## LaLuO3 (C2/m), +1% uniaxial strain along [100]
GGA-PBEsol results
E_strain: 0.414 meV per atom
tension-positive uniaxial stress: 1.052 GPa

## WMo2 (Fmmm), +2% uniaxial strain along [001]
GGA-PBEsol results
remark: doubtful
E_strain: 5.875 meV per atom

## AlGa2Sb3 (Imm2), uniaxial [100] strain of +3%, laterally clamped
GGA-PBE results
E_strain: 6.715 meV per atom
tension-positive uniaxial stress: 2.370 GPa

## ordered AlP0.5As0.5 (P3m1), under uniaxial strain of -1.6% in the [0001] direction
SevenNet-l3i5 (machine-learned potential) results
E_strain: 2.116 meV per atom
tension-positive uniaxial stress: -1.922 GPa

## niobium arsenide (NbAs) (I41md), (110) biaxial strain, ε = -2%
PW91 results
E_strain: 17.94 meV per atom
mean in-plane normal stress in the tension-positive convention: -8.337 GPa

## ordered W0.25Mo0.75Te2 (P-6m2), (0001) biaxial strain, ε = +2.4%
rev-vdW-DF2 results
E_strain: 12.89 meV per atom
mean in-plane normal stress in the tension-positive convention: 3.350 GPa

## FeAl (Pm-3m), +1.6% biaxial strain in the (001) plane, other dimensions held
EAM (force field) results
E_strain: 3.382 meV per atom
mean in-plane normal stress in the tension-positive convention: 2.359 GPa

## Al2NP (P3m1), (0001) biaxial strain, ε = +1%
LDA results
E_strain: 1.892 meV per atom
mean in-plane normal stress in the tension-positive convention: 2.286 GPa